ωB97M-V/SMD//B3LYP-D4 with no outer waters run on Cu(C3H4N2)3(H2O)2²⁺ (aq), square pyramidal, doublet, ligand bound by 3 ring N, protonated at ring N ×3; ligand, in any protonation state: imidazole finished: Cu partial atomic charge (IAO) = 1.36 e, mean intrinsic atomic orbital charge per imidazole ligand = 0.17 e, mean IAO charge of the aqua ligands = 0.07 e, q_IAO(most positive H) = 0.435 e, Cu spin population = 0.71